{"formula": "titanium monoxide", "sg": "P63/mmc, hexagonal", "case": "Hf replacing Ti (Hf_{Ti}), 1 in 18", "xc": "GGA-PBEsol", "a-axis lattice constant [Å]": 2.757, "lattice constant c [Å]": 5.758, "average distance from the impurity site to the 6 nearest atoms [Å]": 2.183, "lattice volume change on a per-atom basis [%]": 1.357}
{"formula": "In7AlN8", "sg": "P-42m, tetragonal", "xc": "r²SCAN", "computed largest eigenvalue gap in the neighborhood of the Fermi level [eV]": 0.320, "computed energy of the lowest unoccupied state relative to the highest occupied state [eV]": 0.320}
{"formula": "NiNbO4", "sg": "P2/c, monoclinic", "case": "(001)-oriented surface, 9.9 Å film", "xc": "r2SCAN+rVV10", "maximum site-projected spin moment [μB]": 0.856}
{"formula": "KNaLa2Sn4O12", "sg": "Pmm2, orthorhombic", "xc": "SevenNet-l3i5 (machine-learned potential)", "E_f [eV per atom]": -2.1}